r²SCAN run on Ti8CN3 (P-4m2), neutral Ti vacancy (site 3 of 4), 24-atom cell finished: mean outward shift of the defect site's first shell of neighbours = 0.044 Å, largest shift of a host atom = 0.175 Å
PBEsol run on NiAlS2 (I-42d) finished: bulk modulus = 99 GPa
HSE06 run on TiTaMo2 (Cmcm), (110) slab, 10.3 Å thick film finished: work function = 4.06 eV
optB86b-vdW run on Mg6In2N (Fm-3m), (111) slab, 20.4 Å thick film finished: work function = 3.99 eV
HSE06 run on PtAg (R-3m) finished: density of states within about 0.2 eV of the Fermi level = 0.422 states/eV per atom, mean Fermi velocity = 8.302 10⁵ m/s
MACE-MPA-0 (machine-learned potential) run on NbCr6Sn5Ge (P-6m2) finished: volume = 16.7 Å³/atom
PBEsol run on YScCu (P4/nmm), (101) slab, 11.1 Å thick film finished: work function = 2.83 eV
r²SCAN run on Cs2CdS2 (Ibam), neutral S interstitial, 50-atom cell, from the pure elements finished: defect formation energy = 0.20 eV
HSE06 run on TiAuTl (F-43m) finished: volume = 21.2 Å³/atom
HSE06 run on Rb2LiVBr6 (P-3m1), neutral Br vacancy (Vac_Br), 30-atom host supercell finished: net spin moment of the cell = 7 μB, largest spin moment on one atom = 2.579 μB
PBEsol run on BaMgAu2 (R-3m), (10-10) slab, 8.1 Å thick film finished: surface energy = 0.85 J/m2
PBEsol+DMFT run on TiAgAl2 (P4/mmm), neutral Ti-on-Al antisite defect (Ti_Al), 32-atom host supercell finished: largest lasting moment of a d shell in the paramagnet = 0.389 μB, largest instantaneous moment of a d shell = 1.696 μB
v2-sregTM run on K2RuBr6 (C2/m) finished: net moment = 0.22 μB/atom
PBEsol run on Tc2P3 (C2/m) finished: volume = 14.0 Å³/atom
r²SCAN run on LiNbO3-type ZnGeO3 (R3c), Mn substituting for Zn, 1 in 8 finished: net spin moment of the cell = 5 μB, largest spin moment on one atom = 4.245 μB
AM05 run on Li2CdGe (Fm-3m), neutral Cd vacancy (V_Cd), 32-atom supercell, elemental reference states (remark: doubtful: it includes the strain energy of another functional's geometry) finished: defect formation energy = 0.69 eV
vdW-DF3-opt2 run on HfNbTe4 (P-3m1), neutral Hf-on-Nb antisite defect (Hf_Nb), 24-atom host supercell finished: density of states within about 0.4 eV of the Fermi level = 0.480 states/eV per atom
PBEsol run on Pb2Cd2SnSe5 (R-3m) finished: theoretical band gap = 0.27 eV
SevenNet-l3i5 (machine-learned potential) run on Cr8B3C (P422) finished: bulk modulus = 287 GPa
MACE-MPA-0 (machine-learned potential) run on Pb8Sn2Se3S3Te4 (Amm2) finished: volume = 31.1 Å³/atom
PET-OMAD-S (machine-learned potential) run on PbCd3S4 (Cm) finished: shear modulus (Hill average) = 12.65 GPa, Young's modulus (Hill average) = 34.19 GPa, Poisson's ratio (Hill average) = 0.352, longitudinal speed of sound in a polycrystal = 3.162 km/s, transverse speed of sound in a polycrystal = 1.513 km/s, elastic Debye temperature = 172.6 K
HSE06 run on FrKI2 (R-3m), (10-10) slab, 12.0 Å thick film finished: mean distance to the nearest neighbour = 3.544 Å, distance between the film's outermost nuclei = 10.92 Å, shortest distance between two atoms = 3.319 Å
HSE06 run on InB4Sb5 (Imm2), (100) slab, 3.7 Å thick film (remark: doubtful: this k-mesh is coarse for a metal) finished: electron affinity = 3.77 eV
PBEsol run on Ba2AuIn4Ge3 (P-4m2), neutral Ba vacancy (V_Ba), 30-atom supercell, elemental reference states (remark: doubtful: it relaxed to a cell whose proportions differ from the given one's by over 8%) finished: defect formation energy = 2.92 eV